Simulation summary

We ran r²SCAN on monoclinic Hf$_4$Zr$_2$C$_5$N in Pm (remark: doubtful: it includes the strain energy of another functional's geometry) and found that its ΔE$_{mix}$ vs. P2/m Hf$_2$ZrN$_3$ and P2/m Hf$_2$ZrC$_3$ is -46.50 meV/atom.

When monoclinic Hf$_2$ZrCN$_2$ in Pm is calculated with GGA-PBE (remark: doubtful: it includes the strain energy of another functional's geometry), the ΔE$_{mix}$ vs. P2/m Hf$_2$ZrN$_3$ and P2/m Hf$_2$ZrC$_3$ is -40.62 meV/atom.